Calculated properties

orthorhombic Ti3WAl8 in Amm2 was studied in LDA (remark: doubtful: it includes the strain energy of another functional's geometry), where its formation energy equals -0.35 eV per atom.